We ran TASK on CaBe$_{2}$Al$_{2}$N$_{4}$ in No. 83 and found that its computed excess of the least direct gap over the band gap in TASK is 0.24 eV.
We ran r²SCAN on Zr$_{5}$AgIn$_{3}$ in No. 193 and found that its net moment is 0.00 μB per atom.
We ran r²SCAN on MnFeAl$_{12}$ in No. 38 and found that its bulk modulus is 104 GPa.
We ran r²SCAN on BaGdCo$_{3}$B$_{3}$F in No. 129 and found that its energy of formation is -0.99 eV per atom.
We ran r²SCAN on KLa$_{12}$Sn$_{2}$MoO$_{24}$ in No. 148 and found that its volume is 17.1 Å³ per atom.
When Ca$_{3}$C$_{12}$BrF in No. 156 is calculated with r²SCAN+rVV10, with faces that a learned potential relaxed and DFT didn't, the formation energy of a 5 nm particle, from slabs that a learned potential relaxed and DFT didn't is -0.514 eV per atom.
When Heusler Fe$_{2}$TiAl (compare: mixture) is calculated with DFT-LDA, the volume in LDA is 11.56 Å³ per atom, the formation energy in LDA is -0.485 eV per atom and the largest moment on an atom in LDA is 0.50 μB.
We ran r²SCAN on V2TcFe in Fm-3m and found that its largest atomic moment is 2.43 μB, its magnetisation is 0.21 T, its size of the spin polarisation at Fermi level is 39 % and its lead of parallel spins over the best other order is 22 meV per magnetic atom.
When TlIn$_{2}$F$_{7}$ in No. 12 is calculated with r²SCAN+rVV10, the volume is 14.7 Å³ per atom.
When CsGdO$_{2}$ in No. 194 is calculated with HSE, the computed band gap is 4.20 eV.
When Ti$_{3}$C in No. 166 (no spin) is calculated with r²SCAN, the energy of formation is -0.52 eV per atom.
When the (001) Ta$_{7}$PtB$_{8}$ surface in No. 59 is calculated with RPBE, the adsorption energy of O by RPBE is 0.80 eV, the adsorption energy of OH by RPBE is 0.27 eV and the adsorption energy of O less that of OH by RPBE is 0.54 eV.